Calculated properties

Q: What does r²SCAN give for BiCaF7 (P2_12_12)?
A: The average voltage vs. Li down to 1.5 V is 3.92 V, the capacity for lithium uptake on discharge to 1.5 V is 351 mAh/g and the volume change on Li uptake down to 1.5 V is 16 %.

Task: estimate the HSEsol result for Rb2S2 (Immm).
Answer: ΔE_f -1.02 eV per atom